Computed values

## F-43m ZnS(110) on F-43m GaP(110)
r²SCAN+rVV10 results
work of separation: 1.66 J m⁻²
minimum distance across the interface d_min: 2.32 Å
interface dipole barrier: -0.0637 eV

## Pm-3m SrZrO3(110) on F-43m GaAs(110)
r²SCAN+rVV10 results
work of separation: 1.36 J m⁻²
minimum distance across the interface d_min: 1.89 Å
interface dipole barrier: -0.981 eV

## Ag₂SiS₃ (10-1) with a ZrSiO₄ (100) overlayer
r²SCAN+rVV10 results
work of separation: 0.369 J m⁻²
minimum distance across the interface d_min: 1.72 Å
interface dipole barrier: -0.802 eV

## Immm Nb3B4(101) on I4/mmm HfH2(101)
r²SCAN+rVV10 results
work of separation: 3.56 J m⁻²
minimum distance across the interface d_min: 1.92 Å
contact potential difference (CPD): 0.848 eV